cubic chromium (Cr) (Pm3̄n), Mo_Cr defect (14-fold site), on 1 of 32 sublattice sites by PET-OMat-S (machine-learned potential) -> substitution energy E_sub 0.41 eV
cubic Mo₃Al₂C (P4₁32), Cu_Mo defect, on 1 of 12 sublattice sites by MS0 (remark: doubtful: it includes the strain energy of another functional's geometry) -> substitution energy E_sub 0.75 eV
triclinic Y₄Zr₃O₁₂ (P1̄), H_O defect (site 1 of 6), on 1 of 24 sublattice sites by r²SCAN+D3(BJ) (remark: doubtful: it includes the strain energy of another functional's geometry) -> substitution energy E_sub 5.92 eV
triclinic Ti₂Sn₃S₆Se₄ (P1̄), N_S defect (next to 1 Ti), on 1 of 12 sublattice sites by r²SCAN+D3(BJ) -> substitution energy E_sub 2.04 eV
orthorhombic TaSi₃C₄ (Amm2), Nb_Ta defect, on 1 of 4 sublattice sites by hybrid DFT (HSE06) (remark: doubtful: it includes the strain energy of another functional's geometry) -> substitution energy E_sub 0.15 eV
rhombohedral Fe₃IrSi₄ (R3), Al_Si defect (next to 6 Fe, 1 Ir and 6 Si), on 1 of 16 sublattice sites by DFT-PBEsol -> substitution energy E_sub 0.36 eV
TaNb3As2P2 (C2), Pb substituting for As (site 2 of 2), 1 in 8 by DFT-PBEsol -> substitution energy E_sub 3.49 eV
IrGe4 (P3121), Y substituting for Ir, 1 in 6 by hybrid DFT (HSE06) -> substitution energy E_sub 2.31 eV
Nb9Mo7 (Pm-3m), V substituting for Nb (next to 7 Mo and 1 Nb), 1 in 18 by MACE-MPA-0 (machine-learned potential) -> substitution energy E_sub 0.15 eV
MgLa3Bi5 (P63/mcm), Pb substituting for Bi (8-fold site), 1 in 20 by DFT-PBEsol -> substitution energy E_sub 0.47 eV
monoclinic Ag₂ZnSiS₄ (Pc), Sb_S defect (site 2 of 4), on 1 of 16 sublattice sites by MACE-MPA-0 (machine-learned potential) -> substitution energy E_sub 1.79 eV
trigonal tantalum disilicide (TaSi₂) (P3₂12), Lu_Ta defect, on 1 of 9 sublattice sites by r²SCAN+rVV10 -> substitution energy E_sub 0.70 eV
tetragonal TiTa₂Si₂ (P4/mbm), Al_Si defect, on 1 of 12 sublattice sites by PET-OMAD-S (machine-learned potential) -> substitution energy E_sub 1.22 eV
tetragonal NaMgAsO₄ (I4̄), Ge_As defect, on 1 of 5 sublattice sites by DFT (r2SCAN) -> substitution energy E_sub 1.87 eV
cubic Laves phase NbCo₂, Mg_Co defect, on 1 of 16 sublattice sites by PET-OMat-S (machine-learned potential) -> substitution energy E_sub 1.17 eV
triclinic SnPt₃S₅Te₃ (P1), Se_Te defect (site 3 of 3), on 1 of 6 sublattice sites by mBEEF (remark: doubtful: it includes the strain energy of another functional's geometry) -> substitution energy E_sub -0.02 eV
L12 VRh₃, In_V defect, on 1 of 8 sublattice sites by DFT (r2SCAN) -> substitution energy E_sub 0.61 eV
monoclinic BaPtAs₂O₈ (C2/m), Sb_As defect, on 1 of 6 sublattice sites by DFT-PBEsol (remark: doubtful: two programs disagree under PBEsol) -> substitution energy E_sub 0.90 eV
triclinic Pb₆STe₅ (P1̄), Na_Pb defect (next to 1 S and 5 Te), on 1 of 12 sublattice sites by DFT-PBEsol (remark: doubtful) -> substitution energy E_sub -0.47 eV
TaMoTe₄, Sb_Te defect (site 2 of 4) in a sheet, on 1 of 24 sublattice sites by DFT (r2SCAN) -> substitution energy E_sub 1.05 eV
KGeCl3 (P21/m), Ga substituting for Ge, 1 in 6 by DFT-PBEsol -> substitution energy E_sub 0.33 eV
tetragonal manganese(II) nitride (Mn₃N₂) (P4/mmm), Ti_Mn defect (5-fold site), on 1 of 24 sublattice sites by r²SCAN+rVV10 -> substitution energy E_sub -1.85 eV
orthorhombic AgInSTe (I2₁2₁2₁), Al_In defect, on 1 of 8 sublattice sites by MACE-MPA-0 (machine-learned potential) -> substitution energy E_sub -0.67 eV
2H-silver, Sn_Ag defect, on 1 of 36 sublattice sites by DFT (r2SCAN) (remark: doubtful) -> substitution energy E_sub -0.19 eV
Mg3Ru2Ga3 (P-62m), Co substituting for Ru, 1 in 6 by DFT-PBEsol -> substitution energy E_sub 0.35 eV
tetragonal ZrMoAl₆ (P4/mmm), Nb_Zr defect, on 1 of 4 sublattice sites by hybrid DFT (HSE06) -> substitution energy E_sub 0.07 eV
trigonal InAl₅P₃Sb₃ (P3m1), Pb_In defect, on 1 of 4 sublattice sites by r²SCAN+rVV10 (remark: doubtful) -> substitution energy E_sub 0.98 eV
cubic AgAl₇ (Fm3̄m), Sn_Al defect (next to 2 Ag and 10 Al), on 1 of 28 sublattice sites by r²SCAN+D3(BJ) -> substitution energy E_sub 0.85 eV
Pb5S2SeTe2 (C2), Br substituting for S (site 1 of 2), 1 in 6 by DFT (r2SCAN) -> substitution energy E_sub 0.00 eV
Sn3Ge3Si2 (Pm), P substituting for Sn (next to 2 Ge, 1 Si and 1 Sn), 1 in 12 by MACE-MPA-0 (machine-learned potential) -> substitution energy E_sub -0.20 eV
orthorhombic La₅Ru₂Ga (Fmmm), Ca_La defect (site 1 of 3), on 1 of 20 sublattice sites by MS-B86bl (remark: doubtful: it includes the strain energy of another functional's geometry) -> substitution energy E_sub 0.57 eV
Ti5Si3 (P63/mcm), Al substituting for Si, 1 in 18 by DFT (LDA) (remark: doubtful: it includes the strain energy of another functional's geometry) -> substitution energy E_sub 1.59 eV